[r2SCAN ΔSCF] alpha-quartz silica, Ge–H complex (Ge_{Si}–H_{i}), charge +1, atom: Ge with 4 O at 1.70 to 1.89 Å, part of the defect (remark: such values missed their lab check): ΔEB(Ge 2p) relative to Ge_Si (q = 0) = 1.67 eV, Ge 2p BE shift due to initial-state effects, relative to the Ge-on-Si defect at q = 0 = 1.71 eV, final-state component of the Ge 2p CLS (vs. Ge_Si with q = 0) = -0.04 eV
[RPBE] BH3 adsorbed on the clean TiN(100) surface, intact molecule, surface coverage 0.86 nm^-2 (remark: the same calculation in r2SCAN+rVV10 missed its lab check): E(adsorbate/surface) − E(surface) − ½E(B2H6) = -0.84 eV
[PBE0-D3(BJ)//ωB97X-D3(BJ)] reaction SiH(SiH3)2(g) + e⁻ → Si(SiH3)2⁻(g) + H(g) (remark: not checked against measurements): thermochemical threshold at 0 K = 0.96 eV
[HSE06] hexagonal gallium nitride, B–N complex (B_{Ga}–N_{i}), global-minimum configuration found for each charge state (remark: not checked against measurements): hydrostatic strain-induced shift in formation energy for charge state q = 0 at ΔV/V = -1.5% = -33 meV, hydrostatic strain-induced shift in formation energy for charge state q = 0 at ΔV/V = +1.5% = 30 meV, formation energy at -2% (001) biaxial strain relative to the unstrained crystal, q = 0 = 69 meV, formation energy at +2% (001) biaxial strain relative to the unstrained crystal, q = 0 = -112 meV, formation enthalpy change of the defect in charge state 0 with uniaxial loading along [100] to -1% strain, preferred orientation = -94 meV, formation enthalpy change of the defect in charge state 0 with uniaxial loading along [100] to +1% strain, preferred orientation = -72 meV
[r2SCAN] a-InGaO (In:Ga = 1:1), O atom (bonded to 2 In and 1 Ga; 3.74 Å from the defect) at an O vacancy (charge +2; the missing O was bonded to 1 In and 2 Ga; nearest metals Ga at 1.7 Å, Ga at 1.8 Å, In at 2.1 Å, Ga at 3.0 Å and Ga at 3.2 Å) (remark: such values missed their lab check; a learned potential made the glass): ¹⁷O quadrupolar coupling constant C_Q = 3.73 MHz, electric field gradient asymmetry parameter = 0.85
[HISS] sapphire (alumina), Al-site Sb (Sb_{Al}), net spin moment: 0 μB for charge +2, 1 μB for charge +1 (remark: one charge is never the lowest (negative U); such barriers missed their lab check, and real ones can be far lower): Marcus activation energy for electron capture by the defect in charge state +2 = 0.53 eV, classical h⁺ capture barrier (CCD curve crossing, q_initial = +1) = 1.69 eV, Marcus hole-capture barrier, q = +1 = 1.14 eV
[PBEsol ΔSCF on r2SCAN+rVV10 geometries] OH/NH-terminated β-Si3N4(0001) with 6.0 OH nm⁻² and 6.0 NH nm⁻², Cl atom (bonded to Hf; accepting an H bond from N, accepting an H bond from O; one of 4 alike) of intact adsorbed HfCl4, adsorbed at a surface density of 0.67 × 10¹⁴ per cm² (remark: not checked against measurements; the surface is metastable, as it has a lower form; a bond of the surface opens): Cl 2p3/2 XPS chemical shift referenced to the Cl atom bonded to Hf in the free HfCl4 molecule = -1.71 eV
[ωB97M-V/SMD//B3LYP-D4] attack of H3PO4(aq) that breaks the Si–N bond of SiH(OH)2-NHSiH3 (a cluster representing silicon nitride), with 3 extra explicit water molecules and 1 M etchant, via an associative route (remark: this method missed its lab check): Gibbs energy change ΔG for forming the prereaction complex from the separated reactants at 25 °C = 30.4 kJ/mol, ΔG‡(TS1) vs. separated reactants (Si–O formation + H transfer, 25 °C) = 42.7 kJ/mol, Gibbs free energy of the intermediate (adduct) relative to the separated reactants at 25 °C = 1.3 kJ/mol, relative free energy of TS2 at 25 °C (Si-N cleavage, separated reactants taken as zero) = 9.8 kJ/mol, ΔGPC relative to isolated reactants (T = 25 °C) = -37.1 kJ/mol